When Sn on Ga's site next to interstitial N in wurtzite GaN [P63mc] (charge 0, atom: Ga with 5 N at 1.94 to 2.00 Å, 2.0 Å from the defect) is calculated with r2SCAN ΔSCF (remark: such values missed their lab check, which had only other elements), the ΔBE(Ga 2p) vs. defect-free bulk is -0.33 eV, the Ga 2p initial-state CLS vs. defect-free bulk is -0.38 eV and the ΔE_B(Ga 2p) due to final-state effects (vs. the pristine host) is 0.05 eV.